1. β-oxygen (R-3m), -1% (0001) biaxial strain: r2SCAN+D3(BJ)+SOC largest spin moment on one atom 0.832 μB, largest orbital moment on one atom, in size 0.000 μB
2. F6 Mg1 Rh1 (R-3): HSE06 largest spin moment on one atom 0.792 μB
3. Mo1 Te8 V1 W2 (P3m1), +1.5% (0001) biaxial strain: MS0 largest spin moment on one atom 1.190 μB
4. Na3Mn2BiO6 (C2): r2SCAN largest spin moment on one atom 3.666 μB
5. F3 Ni1 O1 (C2/m): HSE06 largest spin moment on one atom 2.134 μB
6. Bi1 Mn1 O4 (I41/amd), moments aligned in the same direction: LDA largest spin moment on one atom 1.639 μB
7. LiFeI4 (P2/m), spins alternating (001) planes: HSE03 (remark: doubtful: a label or description may not fit the structure that was computed) largest spin moment on one atom 3.884 μB
8. Hg3 Mn1 Se4 (P-43m), alternating spin-up and spin-down (111) planes: r2SCAN largest spin moment on one atom 4.368 μB, energy relative to the ferromagnetic start 1.00 meV per Mn atom